Calculated properties

Crystal  Space group  Case  Functional  Remark  Result
InHf4C2Sb  P-6m2  -  DFT-HSE06  doubtful: it includes the strain energy of another functional's geometry  ΔEf -0.83 eV/atom
CoNi2Al4  R-3m  -  DFT-PBEsol  -  density of states within about 0.2 eV of the Fermi energy 0.275 states/eV per atom; isotropic shear modulus μ (Hill approximation) 102.1 GPa; Young's modulus (Voigt–Reuss–Hill average) 250.6 GPa; C11 294.1 GPa; C12 94.09 GPa; C13 77.63 GPa
orthorhombic cesium dihydrogen arsenate  -  point defect Cl(O) (site 1 of 2), 1 in every 16 substituted  DFT-PBEsol  -  theoretical largest gap near EF 2.135 eV; theoretical E_gap (HOMO-LUMO) 0.525 eV
Zn2Cd3S2Se3(11-20) slab  R3m  thickness t = 6.1 Å  HSEsol  -  valence band maximum below the vacuum level 6.37 eV
Pd5Y2Si2  P4/mmm  point defect v(Y) (q = 0) (12-fold site), 36-site supercell, all Δμ = 0 relative to the elemental phases  MACE-MPA-0 (machine-learned potential)  -  formation energy E_f 3.89 eV
AlSr  -  slab model of the (10-10) surface, thickness ≈ 12 Å  DFT-PBEsol  -  density of states within about 0.2 eV of the Fermi energy 0.927 states/eV per atom
SrCaY4O8  F-43m  -  OFR2  -  ΔEf -3.45 eV/atom
barium trisulfide (BaS3)  Aea2  (010) face, thickness t = 8.6 Å  r²SCAN+D4  -  surface energy 0.34 J/m^2
AlNi3Nb2  P63/mmc  -  DFT-PBEsol  -  bulk modulus 206 GPa
In5PtY3  P31m  point defect Ge(In) (9-fold site), 1 in every 15 substituted  PET-OMat-S (machine-learned potential)  -  energy of substitution -0.57 eV
Al4InAs4Sb  Cm  -  LAK  -  harmonic mean of the directional hole effective masses 0.274 m₀
HfTaS2Se2  Cm  -  rVV10  -  ΔEf -1.19 eV/atom
RuPtNi3Al5  P4mm  -  DFT-r2SCAN  -  cell length a 2.963 Å; c-axis length 14.36 Å
CrInCs2I6(110) slab  Fm-3m  thickness t = 12.5 Å  HISS  not the ground state  largest on-site spin moment 3.475 μ_B
ZrHf2C2N(11-20) slab  P-3m1  thickness t = 8.1 Å  DFT-PBEsol  -  electron work function 3.41 eV
Co3CuN  Pm-3m  neutral Cu vacancy, 35-atom cell, from the pure elements  DFT-PBEsol  -  formation energy E_f 1.40 eV